Relaxed structures from a DFT study of the (101)[010] symmetric tilt grain boundary in β-Sn

They can include metastable forms and reference structures, such as a clean host or a free molecule. Learned potentials proposed many of the starting structures, and made any amorphous part.

The cleaved cell (Sn20), relaxed in r2SCAN:
20
Lattice="2.9417 3.346 0 -2.9417 3.346 0 0 0 40.9387" pbc="T T F"
Sn 1.469 4.042 7.704
Sn -1.472 3.63 8.038
Sn 1.469 2.37 10.291
Sn -1.472 2.114 10.806
Sn -1.472 4.077 13.212
Sn 1.469 3.707 13.67
Sn -1.472 2.52 15.929
Sn 1.469 2.227 16.53
Sn 1.469 4.29 18.781
Sn -1.472 3.951 19.33
Sn 1.469 2.747 21.609
Sn -1.472 2.408 22.158
Sn -1.472 4.472 24.409
Sn 1.469 4.179 25.01
Sn -1.472 2.992 27.268
Sn 1.469 2.622 27.727
Sn 1.469 4.584 30.133
Sn -1.472 4.328 30.648
Sn 1.469 3.069 32.901
Sn -1.472 2.657 33.235

The cleaved cell (Sn20), relaxed in r2SCAN under constraints:
20
Lattice="2.9417 3.346 0 -2.9417 3.346 0 0 0 40.9387" pbc="T T F"
Sn 1.47 2.746 7.77
Sn -1.472 2.346 8.182
Sn -1.472 4.495 10.383
Sn 1.47 4.186 10.919
Sn -1.472 2.785 13.331
Sn 1.47 2.417 13.824
Sn 1.47 4.571 16.012
Sn -1.472 4.349 16.675
Sn -1.472 2.348 19.074
Sn 1.47 2.706 19.244
Sn -1.472 4.158 21.656
Sn 1.47 4.445 22.279
Sn 1.47 2.282 24.444
Sn -1.472 2.628 25.01
Sn 1.47 3.85 27.316
Sn -1.472 4.224 27.747
Sn -1.472 2.204 30.14
Sn 1.47 2.392 30.634
Sn -1.472 3.746 32.958
Sn 1.47 4.153 33.169
